Simulation summary

orthorhombic N1 Ti1 Zr1 (Cmmm), neutral N-site vacancy (VN) (next to 4 Ti and 2 Zr), pure-element reservoirs, 24-atom supercell by PBEsol → defect formation enthalpy ΔH$_{f}$ 4.43 eV
GeBi2Se2Te2 (Pmm2) by MACE-MPA-0 (machine-learned potential) → atomic volume 32.1 Å3/atom